Simulation summary

[optB88-vdW//r²SCAN+rVV10] bare W(110) slab, bis(cyclopentadienyl)dihydridomolybdenum adsorbed on a full inhibitor layer of (dimethylamino)trimethylsilane (bound by SiMe3(NMe2) → SiC5H14N* + ½ H2; 2.0 per nm²), lateral cell area: 1.48 nm² (remark: not checked against measurements): adsorption energy for molecular (undissociated) adsorption, negative if favourable = -0.79 eV
[rev-vdW-DF2//r²SCAN+rVV10] amorphous TiO2 with 4.1 OH/nm², tricarbonyl(trimethylenemethane)ruthenium adsorbed on a full inhibitor layer of bis(dimethylamino)dimethylsilane (bound by SiMe2(NMe2)2 + H* → SiC4H12N* + C2H7N; 2.0 per nm²), less one molecule per cell,, lateral cell area: 1.46 nm² (remark: not checked against measurements; one patch of a glass that a learned potential made): adsorption energy for molecular (undissociated) adsorption, negative if favourable = -0.61 eV
[r²SCAN+rVV10] amorphous HfO2 with 6.7 OH per nm², (cyclopentadienyl)tris(dimethylamido)hafnium adsorbed on a full inhibitor layer of benzenethiol (bound by PhSH + OH* → C6H5S* + H2O; 4.2 per nm²), 1.19 nm² cell (remark: not checked against measurements; one patch of a glass that a learned potential made): adsorption energy for molecular (undissociated) adsorption, negative if favourable = -0.82 eV
[optB88-vdW//r²SCAN+rVV10] bare Ru(0001) slab, tetrakis(dimethylamido)titanium adsorbed on a full inhibitor layer of acetic acid (bound by AcOH → C2H3O2* + ½ H2; 7.6 per nm²), less one molecule per cell,, lateral cell area: 1.57 nm² (remark: not checked against measurements): adsorption energy for molecular (undissociated) adsorption, negative if favourable = -0.76 eV
[rev-vdW-DF2//r²SCAN+rVV10] amorphous Al2O3 with 7.2 OH/nm², tetrakis(dimethylamido)hafnium adsorbed on a full inhibitor layer of acetic acid (bound by AcOH + OH* → C2H3O2* + H2O; 5.4 per nm²), lateral cell area: 1.11 nm² (remark: not checked against measurements; one patch of a glass that a learned potential made; the reference layer relaxed to a lower form; the slab has a lower form): adsorption energy for molecular (undissociated) adsorption, negative if favourable = -0.82 eV
[r²SCAN+rVV10] native oxide of tungsten, modeled as amorphous WO3 with 4.1 OH per nm², dicarbonyl(cyclopentadienyl)(ethyl)ruthenium adsorbed, lateral cell area: 1.46 nm² (remark: not checked against measurements; one patch of a glass that a learned potential made): adsorption energy for molecular (undissociated) adsorption, negative if favourable = -0.82 eV
[rev-vdW-DF2//r²SCAN+rVV10] bare Mo(110) slab, Mo(CO)6 adsorbed on a full inhibitor layer of 1-octanethiol (bound by OctSH → C8H17S* + ½ H2; 5.9 per nm²), less one molecule per cell,, lateral cell area: 1.54 nm² (remark: not checked against measurements; the reference layer relaxed to a lower form): adsorption energy for molecular (undissociated) adsorption, negative if favourable = -0.25 eV
[r²SCAN+rVV10] a-Si3N4 slab terminated by NH2 (4.3 nm⁻²) and NH (4.3 nm⁻²), (1,3-cyclohexadiene)(p-cymene)ruthenium adsorbed on a full inhibitor layer of acetylacetone (enol) (bound by Hacac + NH2* → C5H7O2* + NH3; 3.4 per nm²), less one molecule per cell,, lateral cell area: 1.16 nm² (remark: not checked against measurements; crowded by its periodic images; one patch of a glass that a learned potential made; the slab has a lower form): adsorption energy for molecular (undissociated) adsorption, negative if favourable = -0.87 eV
[rev-vdW-DF2//r²SCAN+rVV10] bare C54-TiSi2(001), tetrakis(dimethylamido)hafnium adsorbed on a full inhibitor layer of (dimethylamino)trimethylsilane (bound by SiMe3(NMe2) → SiC3H9* + C2H6N*; 1.3 per nm²), less one molecule per cell,, 1.57 nm² cell (remark: not checked against measurements; the inhibitors move aside, over an unknown barrier; the slab has a lower form): adsorption energy for molecular (undissociated) adsorption, negative if favourable = -2.67 eV
[optB88-vdW//r²SCAN+rVV10] methylated a-SiO2 representing SiOCH, with surface densities of 2.8 nm⁻² for Si-CH3 and 1.4 nm⁻² for OH, MoCl5 adsorbed on a full inhibitor layer of butylphosphonic acid (bound by BuPO3H2 + OH* → PC4H10O3* + H2O; 0.7 per nm²), lateral cell area: 1.45 nm² (remark: not checked against measurements; one patch of a glass that a learned potential made; the slab may have a lower form): adsorption energy for molecular (undissociated) adsorption, negative if favourable = -1.44 eV
[optB88-vdW//r²SCAN+rVV10] bare Cu(111) slab, HfI4 adsorbed on a full inhibitor layer of acetic acid (bound by AcOH → C2H3O2* + ½ H2; 6.7 per nm²), less one molecule per cell,, lateral cell area: 1.48 nm² (remark: not checked against measurements): adsorption energy for molecular (undissociated) adsorption, negative if favourable = -0.84 eV
[HSE06-D3(BJ)//r²SCAN+rVV10] Si(100)-(2×1) with H-Si-Si-H surface dimers (one H per dimer atom), (cyclopentadienyl)trimethoxohafnium adsorbed, lateral cell area: 1.18 nm² (remark: not checked against measurements): adsorption energy for molecular (undissociated) adsorption, negative if favourable = -0.69 eV
[rev-vdW-DF2//r²SCAN+rVV10] bare (100) face of TiN, (1-ethyl-1,4-cyclohexadiene)(ethylbenzene)ruthenium adsorbed on a full inhibitor layer of acetic acid (bound by AcOH → C2H3O2* + ½ H2; 5.6 per nm²), less one molecule per cell,, lateral cell area: 1.78 nm² (remark: not checked against measurements): adsorption energy for molecular (undissociated) adsorption, negative if favourable = -0.89 eV